Computed values

Crystal; Symmetry; System; experimental value; Theory; Result
monoclinic GeNi3PtSi3; Pm, no. 6; (001) plane strained biaxially by +1.5%, remaining dimensions unchanged; -; PBE; "average DOS within approximately ±0.2 eV of the Fermi level 0.305 states/eV per atom; ΔE vs. the undeformed cell 6.886 meV/atom; average of the two in-plane principal stresses (tension taken as positive) 5.149 GPa"
monoclinic NbW; P21/m, no. 11; -; -; RPBE; average DOS within approximately ±0.2 eV of the Fermi level 0.655 states/eV per atom
monoclinic Si2TaZr; P21/m, no. 11; -; -; LDA; average DOS within approximately ±0.2 eV of the Fermi level 0.463 states/eV per atom
half-Heusler MnNiSb; -; -; ordered moment = 3.85 μB (half-Heusler, for Mn, spin moment only, XMCD sum rules); PBEsol; "average DOS within approximately ±0.2 eV of the Fermi level 0.253 states/eV per atom; Fermi velocity averaged over the Fermi surface 7.871 10⁵ m/s; spin polarization near the Fermi level 95.79 %; maximum site-projected spin moment 3.578 μB"